First-principles data

* V2AlC (space group P63/mmc), Zr on V's site: RPBE on r2SCAN geometries (remark: not checked against measurements) heat of solution of zirconium (references: bulk Zr and bulk V) 0.49 eV
* W (wolfram) (space group Pm-3n), chlorine interstitial (Cl$_{i}$), Cl absorbed from Cl$_2$ gas into its preferred site, coordinated to 5 W: PBEsol on rescaled r2SCAN geometries (remark: not checked against measurements) heat of solution without zero-point correction 5.69 eV, dissolution energy with r2SCAN zero-point correction 5.75 eV
* AlTa$_2$C (space group P6$_3$/mmc), one N atom captured by the Ta monovacancy, 3 Al and 1 Ta around N, counting Ta vacancy formation relative to pure Ta, N supplied by NH$_3$ with loss of H$_2$: PBEsol on rescaled r2SCAN geometries (remark: not checked against measurements; a site further from the vacancy may bind it more) heat of solution without zero-point correction 4.04 eV, dissolution energy with r2SCAN zero-point correction 3.65 eV
* Ni$_2$Si (dinickel silicide) (space group Pnma), lanthanum-on-silicon substitution (LaSi): PBEsol on r2SCAN geometries (remark: not checked against measurements) heat of solution of lanthanum (references: bulk La and bulk Si) 3.64 eV
* NbAl$_3$ (niobium trialuminide) (space group I4/mmm), titanium-on-niobium substitution (TiNb): r2SCAN meta-GGA (remark: not checked against measurements) heat of solution of titanium (references: bulk Ti and bulk Nb) 0.27 eV
* WC (space group P-6m2), Zn on C's site: r2SCAN meta-GGA (remark: not checked against measurements) solution energy of Zn relative to bulk Zn and diamond 6.94 eV
* HfB$_2$ (hafnium diboride) (space group P6/mmm), rhenium-on-hafnium substitution (ReHf), element-rich limits at μ$_i$ = μ$_i$(pure element) or where a vacancy formation energy reaches zero, other compounds neglected: PBEsol on r2SCAN geometries (remark: not checked against measurements; may not be converged with the cell's size) Re impurity formation energy in the Hf-rich limit, referenced to bulk Re 4.02 eV, Re impurity formation energy in the B-rich limit, referenced to bulk Re 0.78 eV
* RhAl (rhodium aluminide) (space group Pm-3m), iron-on-rhodium substitution (FeRh): optB86b-vdW on r2SCAN geometries (remark: not checked against measurements) heat of solution of iron (references: bulk Fe and bulk Rh) 1.21 eV
* TiB$_2$ (titanium diboride) (space group P6/mmm), indium-on-titanium substitution (InTi): RPBE on r2SCAN geometries (remark: not checked against measurements; may not be converged with the cell's size) heat of solution of indium (references: bulk In and bulk Ti) 6.79 eV
* RuSi (ruthenium monosilicide) (space group Pm-3m), one I atom captured by the Ru monovacancy, I coordination: 8 Si + 6 Ru, incl. E$_f$ of the Ru vacancy, μ_I from I2(g), μ_Ru from elemental Ru: r2SCAN+rVV10 on rescaled r2SCAN geometries (remark: not checked against measurements) heat of solution without zero-point correction 9.40 eV, dissolution energy with r2SCAN zero-point correction 9.42 eV
* amorphous ZnSnO3, one Ne atom, at one cell's lowest site, centred 2.23 Å from the nearest atom of the undisturbed glass, closest contact Ne to O 2.47 Å: r2SCAN+rVV10 (remark: not checked against measurements; a learned potential made the glass; a lower site may be missing) incorporation energy E$_{inc}$ (free-gas reference, negative means bound) 0.53 eV, zero-point correction to the dissolution energy 0.04 eV
* Ti2CN (space group I41/amd), Cl trapped at a vacancy of Ti, Cl next to 5 Ti and 4 C and 5 N, host C displaced off the lattice sites, including the vacancy's formation, Cl taken from HCl with release of H2, removed Ti referred to the pure element: RPBE on rescaled r2SCAN geometries (remark: not checked against measurements) heat of solution without zero-point correction 7.16 eV, dissolution energy with r2SCAN zero-point correction 7.18 eV